Simulation summary

Neutral Znᵢ in Sr₂PdZn (space group No. 160) (simulation box of 28 atoms) was studied in vdW-DF2, where its density of states N(E) averaged over approximately EF ± 0.4 eV equals 0.639 states/eV per atom.
Zn(Ga) (site 2 of 2) in InGaAl₂Sb₄ (space group No. 38) (site fraction 1/4) was studied in DFT (r2SCAN), where its substitution energy equals 0.53 eV.